Calculated properties

formula & space group & functional & theoretical band gap [eV] \\
\hline
Tl$_{2}$CsAsO$_{4}$ & Imm2, no. 44 & HSE06 hybrid DFT & 3.7 \\
NiMg$_{2}$O$_{3}$ & P$\bar{3}$m1, no. 164 & HSE06 hybrid DFT & 5.1 \\
AmPd2Au3 & P6/mmm & r2SCAN meta-GGA & 0.0 \\
Ba3Si2N2 & P21/m & HSE06 hybrid DFT & 0.0 \\